Crystal  Space group  Theory  Bulk modulus [GPa]
SnTiY2O7  Imma, No. 74  r2SCAN  194